- amorphous In-Ga-Zn oxide (In:Ga:Zn = 3:1:2), In atom (with a share of the trapped electrons; neighbours O at 2.05, 2.10 and 2.23 Å; nearest metal In at 2.82 Å; 4.08 Å from the defect) at an O vacancy holding one H (charge -1; as H on metal; the missing O was bonded to 3 In and 1 Zn; nearest metals Zn at 1.7 Å, In at 2.1 Å, In at 2.4 Å, In at 2.5 Å and In at 3.5 Å): LAK ΔSCF on r²SCAN geometries (remark: not checked against measurements; a learned potential made the glass; it may ionize in a larger cell; metals trap two of the electrons, and in HSE06 such forms are almost never as stable as charge +1; without the cell's charged background, about 0.2 eV higher per unit of positive charge) ΔBE(In 3d) relative to the In mean in the defect-free film -0.62 eV
- amorphous InGaZnO4 (cooled at 3 K/ps), In atom (with a share of the trapped electrons; neighbours O at 2.10, 2.16 and 2.29 Å; nearest metal Ga at 2.80 Å; 1.72 Å from the defect) at an O vacancy holding one H (charge -1; as H on metal; the missing O was bonded to 1 In, 1 Ga and 1 Zn; nearest metals In at 1.7 Å, Ga at 1.8 Å, Zn at 2.1 Å, Zn at 2.8 Å and Ga at 3.1 Å): HSE06 ΔSCF on r²SCAN geometries (remark: not checked against measurements; a learned potential made the glass; metals trap two of the electrons, and in HSE06 such forms are almost never as stable as charge +1; without the cell's charged background, about 0.2 eV higher per unit of positive charge) ΔBE(In 3d) relative to the In mean in the defect-free film -0.08 eV
- non-crystalline In–Ga–Zn oxide with [In]:[Ga]:[Zn] = 4:2:3, In atom (neighbours O at 2.09, 2.11, 2.12, 2.15 and 2.17 Å; nearest metal Zn at 3.07 Å; 3.59 Å from the defect) at interstitial H (charge +1; as a hydroxyl; nearest metals Zn at 2.3 Å, In at 2.6 Å, In at 2.6 Å, Zn at 2.6 Å and In at 3.0 Å): LAK ΔSCF on r²SCAN geometries (remark: not checked against measurements; a learned potential made the glass; the structure isn't a minimum in HSE06; includes a lasting rearrangement of the glass; without the cell's charged background, about 0.2 eV higher per unit of positive charge) ΔBE(In 3d) relative to the In mean in the defect-free film -0.15 eV
- amorphous HfO$_{2}$ on an amorphous In$_{2}$O$_{3}$ substrate, In atom (bonded to 7 O at 2.20 to 2.40 Å; 4.6 Å into the amorphous In2O3 from the interface) in a stack: HSE06 ΔSCF (remark: atoms' shifts narrowly missed their lab check; one small model of the interface) In 3d BE shift (reference: mean peak position inside the amorphous In$_{2}$O$_{3}$ film) -0.01 eV